First-principles data

crystal & space group & method & result \\
\hline
ZnPO3F & P-1, triclinic & DFT-r2SCAN & elastic constant C44 5.3 GPa; elastic constant C55 25.6 GPa; elastic constant C66 28.9 GPa; elastic constant C14 -7.1 GPa; elastic constant C15 -1.2 GPa; elastic constant C16 -7.0 GPa \\
Y3NiZn3Ge2 & P-62m & DFT-r2SCAN & elastic constant C11 138 GPa; elastic constant C12 37.9 GPa; elastic constant C13 79.0 GPa; elastic constant C33 154 GPa; elastic constant C44 83.1 GPa \\
CuGaMo2O8 & C2/c, monoclinic & DFT-r2SCAN & elastic constant C11 250 GPa; elastic constant C12 115 GPa; elastic constant C13 128 GPa; elastic constant C22 225 GPa; elastic constant C23 125 GPa; elastic constant C33 303 GPa \\
MgIrBi & F-43m & DFT-r2SCAN & elastic constant C11 136 GPa; elastic constant C12 72.3 GPa; elastic constant C44 31.9 GPa \\